At the PBEsol + SOC + Landauer transport level, C at the Σ13(431)[-111] symmetric tilt GB in bcc W (interstitial solute, N/A = 0.98 nm⁻²) (remark: the same calculation in r2SCAN missed its lab check on pure metals' clean boundaries; the functionals differ widely on the added resistance; may not be converged) shows a specific resistance added to the clean boundary's of 0.010 fΩ m², a specific resistance of 1.56 fΩ m², a mean electron reflection probability of 54.5 % and a Landauer conductance per area of 0.3496 ×10¹⁵ S/m².

At the r2SCAN+rVV10 level, ZrCp(NMe2)3 adsorbed on fluorinated anatase TiO2(101), with 5.2 terminal F and 5.2 bridging F per nm² (not dissociated, surface concentration 0.86E14 cm-2) (remark: not checked against measurements; the gap nearly closes, so it's sensitive to the cell and method) shows an adsorption energy (negative if bound) of -1.77 eV.